Simulation summary

crystal	functional	remark	result
orthorhombic LaGaO₃(100)/orthorhombic LaCrO₃(100)	r2SCAN+rVV10 with HSE06 band edges	-	valence-band offset (LaGaO₃ minus LaCrO₃) -0.907 eV; conduction-band offset (LaGaO₃ minus LaCrO₃) 0.191 eV
cubic MgAl₂O₄(110)/orthorhombic BaTiO₃(010), lattice match 2	r2SCAN+rVV10 with HSE06 band edges	-	valence-band offset (MgAl₂O₄ minus BaTiO₃) -0.553 eV; conduction-band offset (MgAl₂O₄ minus BaTiO₃) 3.20 eV
hexagonal K₃Sb(0001)/rhombohedral RbTmO₂(0001)	r2SCAN+rVV10 with HSE06 band edges	4f levels left out	valence-band offset (K₃Sb minus RbTmO₂) 2.74 eV; conduction-band offset (K₃Sb minus RbTmO₂) -1.51 eV
cubic CeO₂(111)/rhombohedral Bi₂Te₃(0001)	r2SCAN+rVV10 with HSE06 band edges	-	valence-band offset (CeO₂ minus Bi₂Te₃) -1.90 eV; conduction-band offset (CeO₂ minus Bi₂Te₃) 1.32 eV
Fd-3m ZnGa2O4(100) on P63/mmc InGaO3(11-20), fit 2	r2SCAN+rVV10 with HSE06 band edges	-	valence-band offset (ZnGa₂O₄ minus InGaO₃) -0.433 eV; conduction-band offset (ZnGa₂O₄ minus InGaO₃) 0.689 eV
Fd-3m Si(110) on Cmc21 Zn2PN3(100)	r2SCAN+rVV10 with HSE06 band edges	-	valence-band offset (Si minus Zn₂PN₃) 2.02 eV; conduction-band offset (Si minus Zn₂PN₃) -1.07 eV
orthorhombic Sr₂Ta₂O₇(010)/monoclinic SrNb₂O₆(010)	r2SCAN+rVV10 with HSE06 band edges	-	valence-band offset (Sr₂Ta₂O₇ minus SrNb₂O₆) 0.0452 eV; conduction-band offset (Sr₂Ta₂O₇ minus SrNb₂O₆) -0.108 eV
cubic KNiF₃(110)/cubic SrTiO₃(110), lattice match 2	r2SCAN+rVV10 with HSE06 band edges	-	valence-band offset (KNiF₃ minus SrTiO₃) -1.54 eV; conduction-band offset (KNiF₃ minus SrTiO₃) 1.37 eV
hexagonal GaS(0001)/hexagonal MoSe₂(0001)	r2SCAN+rVV10 with HSE06 band edges	-	valence-band offset (GaS minus MoSe₂) -0.757 eV; conduction-band offset (GaS minus MoSe₂) 0.119 eV
cubic CuI(110)/cuprite Cu₂O(110)	r2SCAN+rVV10 with HSE06 band edges	-	valence-band offset (CuI minus Cu₂O) 0.659 eV; conduction-band offset (CuI minus Cu₂O) 1.26 eV
trigonal AlPO₄(0001)/rhombohedral Fe₂O₃(0001)	r2SCAN+rVV10 with HSE06 band edges	-	valence-band offset (AlPO₄ minus Fe₂O₃) -1.70 eV; conduction-band offset (AlPO₄ minus Fe₂O₃) 2.70 eV
cubic RbH(100)/cubic ZrOS(100)	r2SCAN+rVV10 with HSE06 band edges	-	valence-band offset (RbH minus ZrOS) 0.193 eV; conduction-band offset (RbH minus ZrOS) 0.613 eV
tetragonal KAlF₄(001)/tetragonal Ba₃SiO₅(001)	r2SCAN+rVV10 with HSE06 band edges	-	valence-band offset (KAlF₄ minus Ba₃SiO₅) -5.04 eV; conduction-band offset (KAlF₄ minus Ba₃SiO₅) -0.285 eV
4H-CdBr₂(0001) [4H polytype]/cubic RbBr(100)	r2SCAN+rVV10 with HSE06 band edges	-	valence-band offset (CdBr₂ minus RbBr) -1.39 eV; conduction-band offset (CdBr₂ minus RbBr) -2.86 eV
trigonal SiO₂(101̄0)/rhombohedral ZnSnF₆(011̄2)	r2SCAN+rVV10 with HSE06 band edges	-	valence-band offset (SiO₂ minus ZnSnF₆) 1.16 eV; conduction-band offset (SiO₂ minus ZnSnF₆) 2.70 eV
tetragonal LaOF(001)/tetragonal Bi₂O₂Se(103), lattice match 2	r2SCAN+rVV10 with HSE06 band edges	-	valence-band offset (LaOF minus Bi₂O₂Se) -1.52 eV; conduction-band offset (LaOF minus Bi₂O₂Se) 3.93 eV
rock-salt MgO(100)/orthorhombic SrSnO₃(010)	r2SCAN+rVV10 with HSE06 band edges	-	valence-band offset (MgO minus SrSnO₃) 0.0736 eV; conduction-band offset (MgO minus SrSnO₃) 3.19 eV
hexagonal MoS₂(0001)/β-NaN₃(112̄0)	r2SCAN+rVV10 with HSE06 band edges	-	valence-band offset (MoS₂ minus NaN₃) 0.0651 eV; conduction-band offset (MoS₂ minus NaN₃) -3.72 eV
cubic CdS(110)/cubic BaZrO₃(110)	r2SCAN+rVV10 with HSE06 band edges	-	valence-band offset (CdS minus BaZrO₃) 1.28 eV; conduction-band offset (CdS minus BaZrO₃) -1.29 eV
cubic BaF₂(111)/monoclinic LuNbO₄(010)	r2SCAN+rVV10 with HSE06 band edges	-	valence-band offset (BaF₂ minus LuNbO₄) -1.77 eV; conduction-band offset (BaF₂ minus LuNbO₄) 1.86 eV
cubic LiBr(100)/half-Heusler ZrCoBi(100)	r2SCAN+rVV10 with HSE06 band edges	-	valence-band offset (LiBr minus ZrCoBi) -3.44 eV; conduction-band offset (LiBr minus ZrCoBi) 1.39 eV
Pnma Li3PO4(100) on C2/c LuNbO4(110)	r2SCAN+rVV10 with HSE06 band edges	-	valence-band offset (Li₃PO₄ minus LuNbO₄) -1.24 eV; conduction-band offset (Li₃PO₄ minus LuNbO₄) 1.52 eV
Fd-3m Si(100) on C2/m AlNbO4(20-1)	r2SCAN+rVV10 with HSE06 band edges	-	valence-band offset (Si minus AlNbO₄) 2.66 eV; conduction-band offset (Si minus AlNbO₄) -1.34 eV
tetragonal PbF₄(001)/orthorhombic YF₃(010)	r2SCAN+rVV10 with HSE06 band edges	-	valence-band offset (PbF₄ minus YF₃) -1.46 eV; conduction-band offset (PbF₄ minus YF₃) -8.02 eV
cubic In₂O₃(100)/trigonal GeO₂(101̄1)	r2SCAN+rVV10 with HSE06 band edges	-	valence-band offset (In₂O₃ minus GeO₂) 2.22 eV; conduction-band offset (In₂O₃ minus GeO₂) -0.606 eV
Pm-3m KMgF3(110) on Fd-3m La2Zr2O7(110)	r2SCAN+rVV10 with HSE06 band edges	-	valence-band offset (KMgF₃ minus La₂Zr₂O₇) -3.62 eV; conduction-band offset (KMgF₃ minus La₂Zr₂O₇) 0.631 eV
tetragonal ZnSnAs₂(100)/orthorhombic As₂O₅(100)	r2SCAN+rVV10 with HSE06 band edges	-	valence-band offset (ZnSnAs₂ minus As₂O₅) 3.54 eV; conduction-band offset (ZnSnAs₂ minus As₂O₅) 0.398 eV
cubic NaF(100)/cubic CdTe(110), lattice match 2	r2SCAN+rVV10 with HSE06 band edges	-	valence-band offset (NaF minus CdTe) -4.25 eV; conduction-band offset (NaF minus CdTe) 3.30 eV
cubic Sc₂O₃(100)/P-AuBr(001)	r2SCAN+rVV10 with HSE06 band edges	-	valence-band offset (Sc₂O₃ minus AuBr) -2.29 eV; conduction-band offset (Sc₂O₃ minus AuBr) 0.892 eV
cubic NaCl(100)/orthorhombic PbZrO₃(100)	r2SCAN+rVV10 with HSE06 band edges	-	valence-band offset (NaCl minus PbZrO₃) -1.97 eV; conduction-band offset (NaCl minus PbZrO₃) 1.18 eV
cubic LiBr(110)/tetragonal CuGaS₂(110)	r2SCAN+rVV10 with HSE06 band edges	-	valence-band offset (LiBr minus CuGaS₂) -2.14 eV; conduction-band offset (LiBr minus CuGaS₂) 1.81 eV
cubic BaZrO₃(100)/tetragonal Ba₂CaWO₆(110)	r2SCAN+rVV10 with HSE06 band edges	-	valence-band offset (BaZrO₃ minus Ba₂CaWO₆) 0.324 eV; conduction-band offset (BaZrO₃ minus Ba₂CaWO₆) 0.759 eV